## compacted SiO2 glass, reaction Si-O + H2 → Si-H + H-O of one molecule with one Si-O bond, at one 1.65 Å bond picked for a low transition state, with the attacked Si bonded to 4 O, and the leaving O to 2 Si at an angle of 124° to the bond, at the transition state
r2SCAN+rVV10 results
remark: the glass is a bond-switching model
Bader effective charge of the Si being attacked: 3.20 e
net Bader charge on the departing O: -1.54 e
Bader effective charge of the attacking H atom from the molecule: -0.55 e
q_Bader(transferred H): 0.52 e

## hydrogenated amorphous silicon carbide (SiC:H) with 42% H (modelled as Si40C44H60), reaction Si-C + H2S → Si-SH + H-C of one molecule with one Si-C bond, at one 1.88 Å bond picked as typical, with the attacked Si bonded to 4 C, and the leaving C to 2 H and 2 Si at angles of 107°, 108° and 111° to the bond, in the product
r2SCAN+rVV10 results
remark: the glass is a bond-switching model
Bader effective charge of the Si being attacked: 2.67 e
net Bader charge on the departing C: -0.72 e
Bader effective charge of the S atom originating from the molecule: -0.60 e
q_Bader(transferred H): 0.00 e

## amorphous HfSiO4, reaction Si-O + HCl → Si-Cl + H-O of one molecule with one Si-O bond, at one 1.65 Å bond picked as typical, with the attacked Si bonded to 4 O, and the leaving O to 1 Si and 2 Hf at angles of 95° and 127° to the bond, before the molecule comes
r2SCAN+rVV10 results
remark: a learned potential made the glass
Bader effective charge of the Si being attacked: 3.23 e
net Bader charge on the departing O: -1.50 e